Calculated properties

| Formula | Symmetry | Theory | Remark | Result |
|---|---|---|---|---|
| skutterudite Ru₄EuP₁₂ | - | r2SCAN+U | - | mean spins with what they induce (Eu) 6.92 μB |
| FeTlCs₂F₆ | No. 225 | r2SCAN+U | - | mean spins with what they induce (Fe) 5 μB |
| CrNa₃H₇ | No. 8 | r2SCAN meta-GGA | - | mean spins with what they induce (Cr) 2 μB |
| AlFe₂Ge | No. 225 | r2SCAN meta-GGA | With all its spins parallel, the crystal lies 15 meV per spin above this order in r2SCAN, which is far less than in the model. So its spins don't follow the model, and none of these values can be relied on | mean spins with what they induce (Fe) 0.99 μB |
| PdLi₄SbO₆ | No. 5 | r2SCAN meta-GGA | - | mean spins with what they induce (Pd) 1 μB |
| PtMgGd₂O₆ | No. 14 | r2SCAN meta-GGA | - | mean spins with what they induce (Gd) 7 μB |
| CrRaP₂O₇ | No. 2 | r2SCAN+U | - | mean spins with what they induce (Cr) 4 μB |
| AlPdLiF₆ | No. 163 | r2SCAN meta-GGA | - | mean spins with what they induce (Pd) 2 μB |
| CrBiO₃ | No. 14 | r2SCAN meta-GGA | - | mean spins with what they induce (Cr) 2.93 μB |
| Cd₂KFr₃F₉ | No. 164 | r2SCAN meta-GGA | - | mean spins with what they induce (Cd) 0.17 μB |
| InGdBa₂Se₅ | No. 36 | r2SCAN+rVV10 | - | mean spins with what they induce (Gd) 7 μB |
| Sn₂Cr | No. 70 | r2SCAN meta-GGA | - | mean spins with what they induce (Cr) 3.26 μB |
| Ra₂NiO₆H₆ | No. 14 | r2SCAN+U | - | mean spins with what they induce (Ni) 2 μB |
| MnSn₃P₄O₁₆ | No. 6 | r2SCAN+U | - | mean spins with what they induce (Mn) 5 μB |
| Sn₃Co₂La₃ | No. 12 | r2SCAN meta-GGA | - | mean spins with what they induce (Co) 0.37 μB |
| Ga₂MnI₄Br₄ | No. 12 | r2SCAN+U+rVV10 | - | mean spins with what they induce (Mn) 5 μB |